Calculated properties

According to scalar-relativistic r²SCAN, an isolated neutral Ar–Mo atom pair (lowest-energy electronic state found) has an energy of the HOMO with the atoms 3.25 Å apart of -4.55 eV and an energy of the HOMO with the atoms 3.5 Å apart of -4.67 eV.

At the scalar-relativistic r²SCAN level, an isolated neutral Cu–Tc atom pair (lowest-energy electronic state found) shows an energy of the HOMO with the atoms 1.3 Å apart of -3.74 eV, an energy of the HOMO with the atoms 1.4 Å apart of -3.68 eV, an energy of the HOMO with the atoms 1.5 Å apart of -3.77 eV, an energy of the HOMO with the atoms 1.6 Å apart of -3.54 eV, an energy of the HOMO with the atoms 1.8 Å apart of -3.36 eV and an energy of the HOMO with the atoms 2 Å apart of -3.28 eV.

At the scalar-relativistic r²SCAN level, an isolated neutral Mn–Zn atom pair (lowest-energy electronic state found) shows an energy of the HOMO with the atoms 2 Å apart of -3.44 eV, an energy of the HOMO with the atoms 2.2 Å apart of -3.16 eV, an energy of the HOMO with the atoms 2.4 Å apart of -3.82 eV, an energy of the HOMO with the atoms 2.6 Å apart of -3.96 eV and an energy of the HOMO with the atoms 2.8 Å apart of -4.08 eV.

According to scalar-relativistic r²SCAN, an isolated neutral B–Sc atom pair (lowest-energy electronic state found) has an energy of the HOMO with the atoms 0.1 Å apart of -3.80 eV, an energy of the HOMO with the atoms 0.125 Å apart of -2.92 eV, an energy of the HOMO with the atoms 0.15 Å apart of -2.36 eV, an energy of the HOMO with the atoms 0.2 Å apart of -2.02 eV, an energy of the HOMO with the atoms 0.25 Å apart of -4.35 eV and an energy of the HOMO with the atoms 0.3 Å apart of -4.30 eV.

At the scalar-relativistic r²SCAN level, a homonuclear pair of neutral magnesium atoms in isolation (lowest-energy electronic state found) shows an energy of the HOMO with the atoms 0.1 Å apart of -1.32 eV, an energy of the HOMO with the atoms 0.125 Å apart of -2.49 eV, an energy of the HOMO with the atoms 0.15 Å apart of -4.88 eV, an energy of the HOMO with the atoms 0.2 Å apart of -11.19 eV, an energy of the HOMO with the atoms 0.25 Å apart of -10.11 eV and an energy of the HOMO with the atoms 0.3 Å apart of -9.07 eV.

At the scalar-relativistic r²SCAN level, an isolated neutral Mo–W atom pair (lowest-energy electronic state found) shows an energy of the HOMO with the atoms 0.8 Å apart of -3.20 eV, an energy of the HOMO with the atoms 0.9 Å apart of -3.43 eV, an energy of the HOMO with the atoms 1 Å apart of -3.51 eV, an energy of the HOMO with the atoms 1.1 Å apart of -3.55 eV, an energy of the HOMO with the atoms 1.2 Å apart of -3.59 eV and an energy of the HOMO with the atoms 1.3 Å apart of -3.67 eV.

According to scalar-relativistic r²SCAN, an isolated neutral Co–Zn atom pair (lowest-energy electronic state found) has an energy of the HOMO with the atoms 2 Å apart of -4.33 eV and an energy of the HOMO with the atoms 2.2 Å apart of -4.17 eV.

According to scalar-relativistic r²SCAN, an isolated neutral Ru–Cs atom pair (lowest-energy electronic state found) has an energy of the HOMO with the atoms 0.8 Å apart of -2.21 eV, an energy of the HOMO with the atoms 0.9 Å apart of -2.08 eV, an energy of the HOMO with the atoms 1 Å apart of -3.25 eV, an energy of the HOMO with the atoms 1.1 Å apart of -4.40 eV, an energy of the HOMO with the atoms 1.2 Å apart of -5.59 eV and an energy of the HOMO with the atoms 1.3 Å apart of -5.20 eV.

According to scalar-relativistic r²SCAN, an isolated neutral V–Br atom pair (lowest-energy electronic state found) has an energy of the HOMO with the atoms 1.2 Å apart of -4.03 eV, an energy of the HOMO with the atoms 1.3 Å apart of -4.10 eV, an energy of the HOMO with the atoms 1.4 Å apart of -3.83 eV, an energy of the HOMO with the atoms 1.5 Å apart of -3.79 eV, an energy of the HOMO with the atoms 1.6 Å apart of -3.35 eV and an energy of the HOMO with the atoms 1.8 Å apart of -3.67 eV.

At the scalar-relativistic r²SCAN level, an isolated pair of neutral F and Cs atoms (lowest electronic state found) shows an energy of the HOMO with the atoms 0.5 Å apart of -3.06 eV, an energy of the HOMO with the atoms 0.6 Å apart of -3.47 eV, an energy of the HOMO with the atoms 0.7 Å apart of -3.52 eV, an energy of the HOMO with the atoms 0.8 Å apart of -3.35 eV, an energy of the HOMO with the atoms 0.9 Å apart of -3.30 eV and an energy of the HOMO with the atoms 1 Å apart of -3.36 eV.

According to scalar-relativistic r²SCAN, an isolated pair of neutral Se and I atoms (lowest electronic state found) has an energy of the HOMO with the atoms 2.2 Å apart of -5.23 eV and an energy of the HOMO with the atoms 2.4 Å apart of -5.56 eV.

At the scalar-relativistic r²SCAN level, an isolated pair of neutral Mn and As atoms (lowest electronic state found) shows an energy of the HOMO with the atoms 2 Å apart of -4.36 eV and an energy of the HOMO with the atoms 2.2 Å apart of -4.30 eV.

According to scalar-relativistic r²SCAN, an isolated neutral P–Ni atom pair (lowest-energy electronic state found) has an energy of the HOMO with the atoms 1.8 Å apart of -4.99 eV.

According to scalar-relativistic r²SCAN, an isolated neutral Cu–Br atom pair (lowest-energy electronic state found) has an energy of the HOMO with the atoms 0.25 Å apart of -2.42 eV, an energy of the HOMO with the atoms 0.3 Å apart of -2.60 eV, an energy of the HOMO with the atoms 0.35 Å apart of -5.28 eV, an energy of the HOMO with the atoms 0.4 Å apart of -4.31 eV, an energy of the HOMO with the atoms 0.45 Å apart of -3.64 eV and an energy of the HOMO with the atoms 0.5 Å apart of -2.73 eV.

At the scalar-relativistic r²SCAN level, an isolated neutral Mg–K atom pair (lowest-energy electronic state found) shows an energy of the HOMO with the atoms 0.9 Å apart of -2.70 eV, an energy of the HOMO with the atoms 1 Å apart of -2.02 eV, an energy of the HOMO with the atoms 1.1 Å apart of -2.54 eV, an energy of the HOMO with the atoms 1.2 Å apart of -2.43 eV, an energy of the HOMO with the atoms 1.3 Å apart of -2.41 eV and an energy of the HOMO with the atoms 1.4 Å apart of -2.43 eV.

According to scalar-relativistic r²SCAN, an isolated neutral Ar–Sb atom pair (lowest-energy electronic state found) has an energy of the HOMO with the atoms 3.25 Å apart of -5.48 eV, an energy of the HOMO with the atoms 3.5 Å apart of -5.64 eV and an energy of the HOMO with the atoms 3.75 Å apart of -5.73 eV.

At the scalar-relativistic r²SCAN level, an isolated neutral C–Mn atom pair (lowest-energy electronic state found) shows an energy of the HOMO with the atoms 1.4 Å apart of -4.89 eV.

At the scalar-relativistic r²SCAN level, an isolated neutral Mg–Ga atom pair (lowest-energy electronic state found) shows an energy of the HOMO with the atoms 1.1 Å apart of -5.13 eV, an energy of the HOMO with the atoms 1.2 Å apart of -5.14 eV, an energy of the HOMO with the atoms 1.3 Å apart of -5.15 eV, an energy of the HOMO with the atoms 1.4 Å apart of -5.02 eV, an energy of the HOMO with the atoms 1.5 Å apart of -4.83 eV and an energy of the HOMO with the atoms 1.6 Å apart of -4.65 eV.

According to scalar-relativistic r²SCAN, an isolated neutral Cd–La atom pair (lowest-energy electronic state found) has an energy of the HOMO with the atoms 0.8 Å apart of -3.41 eV, an energy of the HOMO with the atoms 0.9 Å apart of -2.75 eV, an energy of the HOMO with the atoms 1 Å apart of -2.61 eV, an energy of the HOMO with the atoms 1.1 Å apart of -2.68 eV, an energy of the HOMO with the atoms 1.2 Å apart of -2.85 eV and an energy of the HOMO with the atoms 1.3 Å apart of -2.92 eV.

According to scalar-relativistic r²SCAN, an isolated pair of neutral Ne and Rb atoms (lowest electronic state found) has an energy of the HOMO with the atoms 1.1 Å apart of -2.48 eV, an energy of the HOMO with the atoms 1.2 Å apart of -2.47 eV, an energy of the HOMO with the atoms 1.3 Å apart of -2.45 eV, an energy of the HOMO with the atoms 1.4 Å apart of -2.41 eV, an energy of the HOMO with the atoms 1.5 Å apart of -2.38 eV and an energy of the HOMO with the atoms 1.6 Å apart of -2.36 eV.

At the scalar-relativistic r²SCAN level, an isolated neutral He–Sc atom pair (lowest-energy electronic state found) shows an energy of the HOMO with the atoms 1.2 Å apart of -3.78 eV, an energy of the HOMO with the atoms 1.3 Å apart of -3.69 eV, an energy of the HOMO with the atoms 1.4 Å apart of -3.60 eV, an energy of the HOMO with the atoms 1.5 Å apart of -3.54 eV, an energy of the HOMO with the atoms 1.6 Å apart of -3.50 eV and an energy of the HOMO with the atoms 1.8 Å apart of -3.47 eV.

According to scalar-relativistic r²SCAN, an isolated neutral H–Hg atom pair (lowest-energy electronic state found) has an energy of the HOMO with the atoms 0.07 Å apart of -2.94 eV, an energy of the HOMO with the atoms 0.1 Å apart of -2.95 eV, an energy of the HOMO with the atoms 0.125 Å apart of -2.96 eV, an energy of the HOMO with the atoms 0.15 Å apart of -2.97 eV, an energy of the HOMO with the atoms 0.2 Å apart of -2.98 eV and an energy of the HOMO with the atoms 0.25 Å apart of -3.00 eV.

According to scalar-relativistic r²SCAN, an isolated neutral S–Zn atom pair (lowest-energy electronic state found) has an energy of the HOMO with the atoms 0.5 Å apart of -3.45 eV, an energy of the HOMO with the atoms 0.6 Å apart of -6.62 eV, an energy of the HOMO with the atoms 0.7 Å apart of -6.88 eV, an energy of the HOMO with the atoms 0.8 Å apart of -7.16 eV, an energy of the HOMO with the atoms 0.9 Å apart of -7.39 eV and an energy of the HOMO with the atoms 1 Å apart of -7.56 eV.

At the scalar-relativistic r²SCAN level, an isolated neutral Kr–Sb atom pair (lowest-energy electronic state found) shows an energy of the HOMO with the atoms 0.3 Å apart of -3.88 eV, an energy of the HOMO with the atoms 0.35 Å apart of -2.84 eV, an energy of the HOMO with the atoms 0.4 Å apart of -2.73 eV, an energy of the HOMO with the atoms 0.45 Å apart of -3.54 eV, an energy of the HOMO with the atoms 0.5 Å apart of -3.05 eV and an energy of the HOMO with the atoms 0.6 Å apart of -3.43 eV.

At the scalar-relativistic r²SCAN level, an isolated neutral Sn–Os atom pair (lowest-energy electronic state found) shows an energy of the HOMO with the atoms 0.9 Å apart of -5.84 eV, an energy of the HOMO with the atoms 1 Å apart of -5.77 eV, an energy of the HOMO with the atoms 1.1 Å apart of -5.49 eV, an energy of the HOMO with the atoms 1.2 Å apart of -5.25 eV, an energy of the HOMO with the atoms 1.3 Å apart of -5.08 eV and an energy of the HOMO with the atoms 1.4 Å apart of -4.94 eV.

According to scalar-relativistic r²SCAN, an isolated neutral Cd–Lu atom pair (lowest-energy electronic state found) has an energy of the HOMO with the atoms 2.6 Å apart of -3.50 eV and an energy of the HOMO with the atoms 2.8 Å apart of -3.36 eV.

According to scalar-relativistic r²SCAN, an isolated neutral Ar–Ca atom pair (lowest-energy electronic state found) has an energy of the HOMO with the atoms 1.8 Å apart of -3.18 eV, an energy of the HOMO with the atoms 2 Å apart of -3.21 eV, an energy of the HOMO with the atoms 2.2 Å apart of -3.24 eV, an energy of the HOMO with the atoms 2.4 Å apart of -3.29 eV, an energy of the HOMO with the atoms 2.6 Å apart of -3.35 eV and an energy of the HOMO with the atoms 2.8 Å apart of -3.42 eV.

According to scalar-relativistic r²SCAN, an isolated neutral He–I atom pair (lowest-energy electronic state found) has an energy of the HOMO with the atoms 0.8 Å apart of -3.04 eV, an energy of the HOMO with the atoms 0.9 Å apart of -3.02 eV, an energy of the HOMO with the atoms 1 Å apart of -2.96 eV, an energy of the HOMO with the atoms 1.1 Å apart of -2.92 eV, an energy of the HOMO with the atoms 1.2 Å apart of -3.12 eV and an energy of the HOMO with the atoms 1.3 Å apart of -3.61 eV.

At the scalar-relativistic r²SCAN level, an isolated pair of neutral Cd and I atoms (lowest electronic state found) shows an energy of the HOMO with the atoms 1.4 Å apart of -3.77 eV, an energy of the HOMO with the atoms 1.5 Å apart of -4.00 eV, an energy of the HOMO with the atoms 1.6 Å apart of -4.19 eV, an energy of the HOMO with the atoms 1.8 Å apart of -4.51 eV, an energy of the HOMO with the atoms 2 Å apart of -4.80 eV and an energy of the HOMO with the atoms 2.2 Å apart of -5.08 eV.

At the scalar-relativistic r²SCAN level, an isolated neutral Be–Pb atom pair (lowest-energy electronic state found) shows an energy of the HOMO with the atoms 0.15 Å apart of -7.32 eV, an energy of the HOMO with the atoms 0.2 Å apart of -7.28 eV, an energy of the HOMO with the atoms 0.25 Å apart of -7.19 eV, an energy of the HOMO with the atoms 0.3 Å apart of -6.91 eV, an energy of the HOMO with the atoms 0.35 Å apart of -6.65 eV and an energy of the HOMO with the atoms 0.4 Å apart of -6.52 eV.

At the scalar-relativistic r²SCAN level, an isolated neutral Cs–Bi atom pair (lowest-energy electronic state found) shows an energy of the HOMO with the atoms 0.4 Å apart of -5.27 eV, an energy of the HOMO with the atoms 0.45 Å apart of -4.46 eV, an energy of the HOMO with the atoms 0.5 Å apart of -4.61 eV, an energy of the HOMO with the atoms 0.6 Å apart of -4.76 eV, an energy of the HOMO with the atoms 0.7 Å apart of -2.81 eV and an energy of the HOMO with the atoms 0.8 Å apart of -3.44 eV.

At the scalar-relativistic r²SCAN level, an isolated neutral Pd–Lu atom pair (lowest-energy electronic state found) shows an energy of the HOMO with the atoms 0.8 Å apart of -3.56 eV, an energy of the HOMO with the atoms 0.9 Å apart of -3.52 eV, an energy of the HOMO with the atoms 1 Å apart of -3.48 eV, an energy of the HOMO with the atoms 1.1 Å apart of -3.37 eV, an energy of the HOMO with the atoms 1.2 Å apart of -3.25 eV and an energy of the HOMO with the atoms 1.3 Å apart of -3.12 eV.